Computed values

## baddeleyite-type HfO$_2$, substitutional Sn impurity at the Hf site adjacent to a H interstitial, charge +1
r2SCAN meta-GGA results
q$_{Bader}$(O) for one atom 4.7 Å from the defect center: -1.35 e
q$_{Bader}$(O) for one atom 5.1 Å from the defect center: -1.34 e

## substitutional F on the O site in amorphous Ga-Zn-O (Ga:Zn = 1:5), at an O site originally bonded to Ga at 1.87 Å, Zn at 2.02 Å, Zn at 2.03 Å, Zn at 2.12 Å, Fermi level at the conduction band minimum, against ½F2 and ½O2
r2SCAN meta-GGA results
remark: a learned potential made the glass; not checked against measurements; one site in one model; the ion has left its site, so it's more like an interstitial near a neutral vacancy
defect formation energy, q = -1: 0.51 eV

## an isolated pair of neutral Ne and Zn atoms, lowest electronic state found, relative to the separate atoms
scalar-relativistic PBE0 results
remark: not checked against measurements
interaction potential at an internuclear distance of 1 Å: 47.94 eV
interaction potential at an internuclear distance of 1.1 Å: 29.34 eV
interaction potential at an internuclear distance of 1.2 Å: 18.25 eV
interaction potential at an internuclear distance of 1.3 Å: 11.61 eV
interaction potential at an internuclear distance of 1.4 Å: 7.591 eV
interaction potential at an internuclear distance of 1.5 Å: 5.106 eV

## dimerized Si(100) (2×1) with a monolayer of H, one on each dimer atom, C atom (in C2HF3O2; bonded to 2 O and C, and to Si of the surface) of reacted CF3COOH (inserted into a surface Si-Si bond), coverage 0.85 per nm²
HSE06 ΔSCF on r2SCAN+rVV10 geometries results
remark: other products may be lower
C 1s core-level binding energy (CLBE, from the surface's pre-adsorption vacuum level, aligned to one measured peak): 292.62 eV